Computed values

| crystal | space group | system | method | strain energy [meV per atom] | uniaxial stress (tension positive) [GPa] |
|---|---|---|---|---|---|
| BeZnSeTe | R3m | +4.5% uniaxial strain along [1-100] | r2SCAN | 12.81 | 4.039 |